DFT results

* monoclinic hafnium dioxide (space group P21/c), interstitial Ir atom, net spin 1 μB at charge +2 and 0 μB at charge +1: HISS (remark: such values missed their lab check) vertical emission energy for radiative electron capture at charge state +2 2.52 eV, vertical photoionization energy for electron emission from charge state +1 4.53 eV